WC predicts that Ag2 Ge1 Hg1 S3 Te1 (010) in Cm, no. 8 (d<sub>slab</sub> = 4.0 Å) has an electron affinity of 3.88 eV.
DFT (r2SCAN) predicts that a neutral missing Au atom (14-fold site) in Au8 Ca1 Pd4 in C2/m, no. 12 (26-atom host supercell) has a mean density of states in a window of roughly ±0.4 eV centred on E<sub>F</sub> of 0.389 states/eV per atom.
DFT-PBEsol predicts that Ge1 Pb4 Se5 in I4, no. 79 has an elastic tensor component C<sub>13</sub> of 11.24 GPa, an elastic tensor component C<sub>33</sub> of 111.2 GPa, an elastic tensor component C<sub>44</sub> of 10.23 GPa, a Poisson's ratio (Voigt–Reuss–Hill average) of 0.289, an aggregate compressional wave velocity V<sub>P</sub> of 3.238 km s⁻¹ and a S-wave velocity of the polycrystalline material of 1.765 km s⁻¹.
DFT (r2SCAN) predicts that a (110) film of Ag1 Au2 Zn1 (~10 Å thick, outermost Ag replaced by In) has an E<sub>vac</sub> − E<sub>F</sub> of 4.59 eV.
DFT (r2SCAN) predicts that Ge2 Si1 Ti3 Zr3 (10-10) in P-62m, no. 189 (d<sub>slab</sub> = 18.2 Å) has a surface energy γ of 2.25 J m⁻².
PET-OMat-S+D3(BJ) (machine-learned potential) predicts that Au1 In1 Te2 in Pccm, no. 49 (remark: doubtful: it relaxed to a cell whose proportions differ from the given one's by over 8%) has a polycrystalline shear modulus in the Voigt-Reuss-Hill approximation of 11.74 GPa, an E<sub>VRH</sub> of 29.69 GPa and a Poisson's ratio (Voigt–Reuss–Hill average) of 0.264.
DFT-PBEsol gives Ru at the Ir position in Ir2 Y5 in P-1, no. 2 (sublattice concentration 1/8) a substitution energy E<sub>sub</sub> of 1.07 eV.
WC gives pyrite-type SnO<sub>2</sub> a 50th-percentile optical transition energy of 7.202 eV.